Simulation summary

alpha-tantalum hemicarbide (P$\bar{3}$m1), Cl incorporated on the C sublattice, 16.7% Cl doping
functional: DFT (LDA)
density of electronic states g(E) within roughly 0.4 eV on either side of the Fermi level: 0.399 states/eV per atom

rhombohedral CaPS$_{3}$ (R$\bar{3}$), neutral interstitial Ca, supercell size: 40 atoms
functional: RS-DDH
calculated maximum bandgap in the neighbourhood of the Fermi energy: 3.215 eV
highest spin moment of any atom: 0.046 Bohr magnetons